Calculated properties

amorphous InGaZnO4 (a-InGaZnO4), O atom (bonded to 3 In and 1 Zn; 3.75 Å from the defect) at interstitial H (charge +1; as a hydroxyl; nearest metals In at 2.5 Å, In at 2.7 Å, In at 2.7 Å, Ga at 2.7 Å and Ga at 2.8 Å) by HSE06 on r2SCAN geometries (remark: such values missed their lab check; a learned potential made the glass) → ¹⁷O C_Q -2.15 MHz